Sr<sub>2</sub>TaN<sub>3</sub> (strontium tantalum nitride) (space group C2/c) was studied in DFT (LDA) (remark: doubtful: it includes the strain energy of another functional's geometry), where its ΔE<sub>f</sub> equals -1.4 eV atom⁻¹. Within DFT (PBEsol), Rh<sub>2</sub>AgAuP<sub>4</sub>O<sub>16</sub> (space group C2/m) (remark: doubtful) is found to have a ΔE<sub>f</sub> of -1.5 eV atom⁻¹. TiNb<sub>2</sub>Si<sub>2</sub> (titanium niobium silicide) (space group P4/mbm) was studied in hybrid DFT (HSE06) (remark: doubtful: it includes the strain energy of another functional's geometry), where its ΔE<sub>f</sub> equals -0.9 eV atom⁻¹. MoNi<sub>2</sub> intermetallic (space group Cmcm) was studied in DFT (r2SCAN), where its ΔE<sub>f</sub> equals 0.0 eV atom⁻¹. Within vdW-DF2, Sr2PdGa10 (space group I4/mmm) (remark: doubtful: it includes the strain energy of another functional's geometry) is found to have a ΔE<sub>f</sub> of -0.3 eV atom⁻¹. La<sub>4</sub>PdPSeS (space group P2/m) was studied in DFT (PBEsol), where its ΔE<sub>f</sub> equals -1.6 eV atom⁻¹. HfTa6Mo2 (space group C2/m) was studied in PET-OMAD-S (machine-learned potential), where its ΔE<sub>f</sub> equals -0.1 eV atom⁻¹. A 2D slab of Zr<sub>3</sub>TaSe<sub>8</sub> (zirconium tantalum selenide) (space group R-3m) (1 layer) was studied in rVV10, where its ΔE<sub>f</sub> equals -1.0 eV atom⁻¹. Ba<sub>3</sub>Li<sub>2</sub>ZnCd<sub>3</sub>Ga<sub>6</sub> (space group C2) was studied in hybrid DFT (HSE06) (remark: doubtful: it includes the strain energy of another functional's geometry), where its ΔE<sub>f</sub> equals -0.3 eV atom⁻¹. Within DFT (r2SCAN), Y3Ni2Zn (space group P4/mmm) is found to have a ΔE<sub>f</sub> of -0.4 eV atom⁻¹. Within DFT (PBEsol), KNaBeGeCl6 (space group R3) is found to have a ΔE<sub>f</sub> of -1.4 eV atom⁻¹. Within LAK, SrB<sub>2</sub>C<sub>2</sub> (space group I4/mcm) (remark: doubtful: it includes the strain energy of another functional's geometry) is found to have a ΔE<sub>f</sub> of -0.4 eV atom⁻¹.